DFT results

Compound, Symmetry, System, Functional, Remark, Result
scandium gallium silicide (Sc4Ga3Si), Pmm2, "neutral point defect V_Si, 32-atom cell", HSE12s, -, density of states within about 0.4 eV of the Fermi level 0.621 states/eV per atom
Mg3AuN, Pm-3m, "neutral Au-on-Mg antisite, 40-atom cell", DFT-HSE06, -, density of states within about 0.4 eV of the Fermi level 0.272 states/eV per atom
intermetallic ZrTi6Sn4, C2/m, "point defect Sb_Sn (12-fold site), 1 in 12", r2SCAN+SOC, -, density of states within about 0.4 eV of the Fermi level 0.959 states/eV per atom
VWGeSi3, Amm2, -, HISS+SOC, -, density of states within about 0.4 eV of the Fermi level 0.253 states/eV per atom
intermetallic YNi3Zn2, Cmmm, "point defect Hf_Y, 1 in 6", HSE12s, -, density of states within about 0.4 eV of the Fermi level 0.435 states/eV per atom
Ti3Pt, Pm-3n, -, DFT-HSE06, -, density of states within about 0.4 eV of the Fermi level 0.860 states/eV per atom; shear modulus (Hill average) 46.13 GPa; Young's modulus (Hill average) 127.3 GPa; elastic constant C11 250.0 GPa; elastic constant C12 139.0 GPa; elastic constant C44 40.76 GPa
ordered Ge1.75Si0.25C, P3m1, -, r2SCAN+SOC, -, density of states within about 0.4 eV of the Fermi level 0.166 states/eV per atom
HfRh3, Pm-3m, -, TM, -, density of states within about 0.4 eV of the Fermi level 0.892 states/eV per atom
Ga4Al4N7As, Cm, "point defect Hg_Al (site 3 of 4), 25% Hg", DFT (LDA), "doubtful: the k-mesh, or the interpolation on it, may be too coarse", density of states within about 0.4 eV of the Fermi level 0.170 states/eV per atom
barium copper oxide (BaCu3O4), Cmmm, -, DFT-r2SCAN, -, density of states within about 0.4 eV of the Fermi level 0.051 states/eV per atom; spin polarisation near the Fermi level 49.01 %; largest spin moment on one atom 0.567 μB
chromium iron gallium nitride (Cr2FeGaN), P4/mmm, "neutral point defect V_Fe, 30-atom cell", DFT-HSE06, -, density of states within about 0.4 eV of the Fermi level 0.281 states/eV per atom; spin polarisation near the Fermi level 47.93 %; net spin moment of the cell 53.83 μB; largest spin moment on one atom 2.993 μB
La2PTe, R-3m, "point defect I_Te, 1 in 7", DFT-HSE06, -, density of states within about 0.4 eV of the Fermi level 0.348 states/eV per atom
tantalum niobium cobalt silicide (TaNbCoSi2), Imm2, -, DFT-PBEsol, doubtful: it relaxed to a cell whose proportions differ from the given one's by over 8%, density of states within about 0.4 eV of the Fermi level 0.592 states/eV per atom; shear modulus (Hill average) 139.5 GPa; Young's modulus (Hill average) 348.1 GPa; energy of mixing from Nb2CoSi2 and Ta2CoSi2 in the Immm structure -1.598 meV/atom; Poisson's ratio (Hill average) 0.248; longitudinal speed of sound in a polycrystal 6.665 km/s
ordered Ta2.5Nb2.5W, C2/m, "Ta-site vanadium (next to 6 Nb, 6 Ta and 2 W), 1 in 15", DFT-r2SCAN, -, density of states within about 0.4 eV of the Fermi level 1.112 states/eV per atom
magnesium hafnium titanium carbide (MgHfTi2C), P4/mmm, "neutral point defect V_Ti, 30-atom cell", r2SCAN-L, -, density of states within about 0.4 eV of the Fermi level 0.673 states/eV per atom
Ca2ZnSn, P4/mmm, "neutral Sn vacancy, 32-atom cell", DFT-HSE06, -, density of states within about 0.4 eV of the Fermi level 0.380 states/eV per atom
Co2Pd3, R-3m, "neutral Co vacancy, 35-atom cell", DFT-PBEsol, -, density of states within about 0.4 eV of the Fermi level 1.217 states/eV per atom; spin polarisation near the Fermi level -39.03 %; net spin moment of the cell 29.33 μB; largest spin moment on one atom 1.959 μB
Heusler FeCo2Ge, -, "point defect Pb_Ge, 25% Pb", DFT-r2SCAN, -, density of states within about 0.4 eV of the Fermi level 0.309 states/eV per atom; net spin moment of the cell 24 μB; largest spin moment on one atom 3.144 μB
lanthanum palladium germanide (La3Pd4Ge4), C2/m, "point defect Ga_Ge (5-fold site), 1 in 12", r2SCAN+SOC, -, density of states within about 0.4 eV of the Fermi level 0.606 states/eV per atom
intermetallic ScCuIn, P31m, "neutral point defect V_Cu (next to 6 In and 3 Sc), 27-atom cell", HSE03, -, density of states within about 0.4 eV of the Fermi level 0.428 states/eV per atom
A15 Nb3Si, Pm-3n, "Ga substituting for Si, 1 in 8", r2SCAN+D3(BJ), -, density of states within about 0.4 eV of the Fermi level 1.016 states/eV per atom
strontium platinum antimonide (SrPt5Sb), P-1, "neutral point defect Sb_Pt (site 2 of 5), 42-atom cell", HISS, -, density of states within about 0.4 eV of the Fermi level 0.410 states/eV per atom
iron aluminum zinc germanide (Fe8Al5ZnGe2), Amm2, close pair, DFT-HSE06, -, density of states within about 0.4 eV of the Fermi level 0.275 states/eV per atom; spin polarisation near the Fermi level -30.89 %; net spin moment of the cell 30.61 μB; largest spin moment on one atom 2.694 μB
intermetallic YRuCo2Ga4, R-3m, -, r2SCAN+SOC, -, density of states within about 0.4 eV of the Fermi level 0.541 states/eV per atom
CoTl2GeO6, R3, -, DFT-HSE06, -, density of states within about 0.4 eV of the Fermi level 0.018 states/eV per atom; largest spin moment on one atom 2.690 μB
intermetallic Sr3Pd7Ag2, C2/m, "point defect Ni_Ag, 1 in 6", r2SCAN+rVV10, -, density of states within about 0.4 eV of the Fermi level 0.405 states/eV per atom; spin polarisation near the Fermi level -10.82 %; net spin moment of the cell 1.108 μB; largest spin moment on one atom 0.862 μB
TaTi3V4Si4, I4mm, -, MS1, -, density of states within about 0.4 eV of the Fermi level 0.473 states/eV per atom
intermetallic CaZnSn, Cmc21, -, DFT-r2SCAN, -, density of states within about 0.4 eV of the Fermi level 0.106 states/eV per atom
lanthanum ruthenium nickel silicide (La2RuNi3Si4), P-4m2, "point defect Pd_Ru, 1 in 4", BEEF-vdW, -, density of states within about 0.4 eV of the Fermi level 0.546 states/eV per atom
intermetallic SrAl, Cmcm, "point defect Cd_Al (4-fold site), 1 in 16", DFT-PBEsol, -, density of states within about 0.4 eV of the Fermi level 0.724 states/eV per atom
6H-barium ruthenate, P63/mmc, -, DFT (LDA), -, density of states within about 0.4 eV of the Fermi level 0.663 states/eV per atom
Hf2TaS4Se2, P3m1, "neutral point defect V_S (site 2 of 4), 36-atom cell", DFT-r2SCAN, "doubtful: the average over energy may be far from the value at the Fermi level itself, and can even change the other way", density of states within about 0.4 eV of the Fermi level 0.208 states/eV per atom